DFT results

We ran r2SCAN on an O atom (bonded to 2 In, 1 Ga and 1 Zn; 3.01 Å from the defect) at an O vacancy (charge 0; the missing O was bonded to 1 In, 1 Ga and 2 Zn; nearest metals In at 1.6 Å, Zn at 1.8 Å, Ga at 2.3 Å, Zn at 2.8 Å and Ga at 3.4 Å) in amorphous InGaZnO4 (cooled at 270 K/ps) (remark: not checked against measurements; a learned potential made the glass; with the core hole its sign may differ) and found that its O 1s XPS binding energy shift (initial-state approximation) referenced to the mean of all O sites in the defect-free film is -0.39 eV and its change in the atom's initial-state O 1s binding energy on introducing the defect is -0.40 eV.